r2SCAN meta-GGA run on Rh2ZrGa (space group I4/mmm) finished: G = 75.3 GPa, modulus of elasticity = 200 GPa, Poisson ratio (ν) = 0.33, density = 9.82 g/cm3, bulk modulus −V(∂P/∂V) = 197 GPa, universal anisotropy index (5G_V/G_R + K_V/K_R − 6) = 0.82
r2SCAN meta-GGA run on Zr3Ag4 (space group I4/mmm) finished: electron occupation of the 4d subshell per zirconium atom = 3.1, Zr 4d-band center vs. E_F (occupied states) = -1.71 eV, electron occupation of the 4d subshell per silver atom = 9.7, Ag 4d-band center vs. E_F (occupied states) = -5.38 eV
r2SCAN meta-GGA run on Cr3Al (space group Pm-3n) finished: C_abs/V of a small sphere in water (400–700 nm) = 10 μm²/μm³, C_abs/V of a small sphere in water (700–1350 nm) = 4.5 μm²/μm³
r2SCAN meta-GGA run on FeTh2Se5 (space group C2/c) finished: elastic stiffness C44 = 37.3 GPa, elastic stiffness C55 = 42.9 GPa, elastic stiffness C66 = 28.5 GPa, elastic stiffness C15 = 3.3 GPa, elastic stiffness C25 = 0.1 GPa, elastic stiffness C35 = -1.3 GPa
r2SCAN+rVV10 run on CsKS (space group Pnma) finished: formation energy relative to the convex hull = 0.0 meV/atom, E_coh per atom = 2.90 eV/atom, density = 3.32 g/cm3
r2SCAN meta-GGA run on SrMg5Ga2 (space group Immm) finished: elastic stiffness C11 = 70.0 GPa, elastic stiffness C12 = 21.5 GPa, elastic stiffness C13 = 29.2 GPa, elastic stiffness C22 = 95.0 GPa, elastic stiffness C23 = 13.2 GPa, elastic stiffness C33 = 77.1 GPa
r2SCAN+U run on K3Ni(CO3)(PO4) (space group Pmmn) finished: spacing between the uppermost valence band and the next one of like spin = 0.00 eV
HSE06 hybrid DFT run on C8H6BrNS (space group P212121) finished: calculated VBM–CBM gap = 2.99 eV
r2SCAN+rVV10 run on C8H5CrNO3 (space group P21/c) finished: electron occupation of the 2p subshell per nitrogen atom = 3.6, VBM-referenced center of mass of the occupied N 2p partial DOS = -4.49 eV, electron occupation of the 1s subshell per hydrogen atom = 0.7, VBM-referenced center of mass of the occupied H 1s partial DOS = -6.83 eV, electron occupation of the 3d subshell per chromium atom = 5.2, VBM-referenced center of mass of the occupied Cr 3d partial DOS = -1.33 eV
r2SCAN meta-GGA run on MgZrPd2 (space group Fm-3m) finished: volume per atom = 17.3 Å3/atom
r2SCAN+U run on TaV2MoO6 (space group R3) finished: magnetization M = 0.00 Bohr magnetons per atom
r2SCAN meta-GGA run on AgTa3O8 (space group Ibam) finished: Bader partial charge averaged over Ag sites = 0.74 e, Bader partial charge averaged over Ta sites = 3.06 e, Bader partial charge averaged over O sites = -1.24 e
r2SCAN meta-GGA run on Cu2Au4Zn (space group I4/mmm) finished: average QTAIM atomic volume of Cu = 10.9 Å^3, average QTAIM atomic volume of Au = 20.3 Å^3, average QTAIM atomic volume of Zn = 11.2 Å^3
r2SCAN meta-GGA run on ordered Mn3Ge0.5Si0.5 (space group P4/mmm) finished: imaginary dielectric function ε_2 (interband only) at 0.5 eV = 68, imaginary dielectric function ε_2 (interband only) at 0.75 eV = 58, imaginary dielectric function ε_2 (interband only) at 1 eV = 49, imaginary dielectric function ε_2 (interband only) at 1.25 eV = 38, imaginary dielectric function ε_2 (interband only) at 1.5 eV = 27, imaginary dielectric function ε_2 (interband only) at 2 eV = 24
r2SCAN+U shifted to the HSE06 gap run on K2Co3ScF12 (space group C2/m) finished: principal refractive index at 589 nm (axis inclined 23° to c) = 1.44, real part of the refractive index at 589 nm with the electric field 11° off the a axis = 1.56, refractive index for 589 nm light polarised parallel to the b-axis = 1.66
r2SCAN with spin–orbit coupling run on CsRbNiH6 (space group P3m1) finished: SOC-corrected r2SCAN band gap = 3.56 eV
r2SCAN+rVV10 shifted to the HSE06 gap run on KBiMgS3 (space group P21/m) finished: optical absorption edge at 1 μm⁻¹ (direct transitions only) = 2.99 eV, calculated absorption onset relative to the band gap = 0.22 eV, optical absorption edge at 10 μm⁻¹ (direct transitions only) = 3.45 eV, optical absorption coefficient for vertical transitions at a wavelength of 589 nm = 0.00 per μm, maximum theoretical PV efficiency for a 0.5-micrometer-thick absorber (direct absorption only) = 4.2 %
r2SCAN meta-GGA run on MnAl5 (space group I4/mcm) finished: PDOS(E_F) of manganese 3d orbitals per eV per atom of Mn = 0.84, PDOS(E_F) of aluminum 3p orbitals per eV per atom of Al = 0.30
r2SCAN meta-GGA run on Cu3Ag (space group Imma) finished: average QTAIM atomic volume of Cu = 12.0 Å^3, average QTAIM atomic volume of Ag = 15.8 Å^3
r2SCAN+rVV10 run on SrCuAlTe3 (space group P21/m) finished: volume per atom = 27.4 Å3/atom
r2SCAN+rVV10 run on Cm2SeCl4 (space group C2/c) finished: formation energy relative to the convex hull = 19 meV/atom, E_coh per atom = 4.80 eV/atom, density = 6.74 g/cm3, net magnetisation = 0.00 μB per formula unit, formation enthalpy with spin-orbit coupling = -2.452 eV/atom
r2SCAN+rVV10 run on MgGaBi2 (space group P4/mmm) finished: smallest bismuth–bismuth separation d_min = 3.22 Å, first-neighbor distance r(Mg–Bi) = 3.23 Å, first-neighbor distance r(Ga–Bi) = 3.26 Å
r2SCAN meta-GGA run on Rb2Pu3TiO12 (space group R-3m) finished: magnitude of the Pu spin magnetic moment with spin-orbit coupling = 1.93 μB
r2SCAN meta-GGA run on Pr2O2(CO3) (space group Cmcm) finished: volume per atom = 14.0 Å3/atom
r2SCAN meta-GGA run on Ti3GaN (space group P4/mbm) finished: real relative permittivity (n² − k²) at 633 nm = 4.3, Im(ε) at 633 nm = 24
r2SCAN meta-GGA run on ScHfFe4 (space group F-43m) (remark: metallic, and in good metals electrons carry most of the heat) finished: Pugh's ratio B/G = 1.62, longitudinal speed of sound = 5.42 km s⁻¹, transverse sound velocity = 3.16 km s⁻¹, average speed of sound = 3.50 km s⁻¹, Debye temperature (Θ_D) = 428 K, minimum lattice thermal conductivity κ_min = 1.1 W/(m K)
r2SCAN meta-GGA run on Sr2ZnWO6 (strontium zinc tungstate) (space group I4/m) finished: dE_g/dP = -14.1 meV/GPa, calculated derivative of the band gap with respect to ln V = 2.12 eV, bulk modulus −V(∂P/∂V) = 151 GPa
r2SCAN+rVV10 run on RbLiGa2Br8 (space group R-3) finished: VBM-referenced center of mass of the occupied Br 4p partial DOS = -1.30 eV
r2SCAN+rVV10 shifted to the HSE06 gap run on NaGa4I5 (space group I4/m) finished: ordinary refractive index at 589 nm = 2.99, real part of the refractive index for E ∥ c at 589 nm = 3.17
r2SCAN meta-GGA run on SrGeO3 (strontium germanate) (space group P21/c) finished: first-neighbor distance r(Ge–O) = 1.71 Å, first-neighbor distance r(Sr–O) = 2.44 Å
r2SCAN+U run on CoFe5(PO4)6 (space group R3) finished: elastic stiffness C15 = 1.1 GPa
r2SCAN with spin–orbit coupling run on YBO3 (yttrium borate) (space group Ama2) finished: magnitude of the valence-band spin splitting = 0.00 meV, conduction-electron spin splitting = 0.00 meV